DFT results

| Crystal | Case | Method | d(B–Si) at the TS (bond formed) [Å] | d(Cl–Si) at the TS (bond formed) [Å] | TS bond length of the B–Cl bond that is cleaved [Å] | Lower bound on the imaginary frequency of the transition state [cm⁻¹] |
|---|---|---|---|---|---|---|
| Si(110) surface with its remaining dangling bonds terminated by H | reaction BCl3(g) → BCl2* + Cl* (dissociative adsorption) at two bonded surface atoms (bare Si and bare Si), in-plane supercell area 1.25 nm² | r2SCAN+rVV10 | 3.15 | 2.83 | 1.80 | 110 |